Computed values

Calculations on the (001) surface of BaDyCuTe3 in Cmcm (ending in half a plane of BaCuTe over Te) with r²SCAN+rVV10 yield a surface formation energy of 0.62 J/m².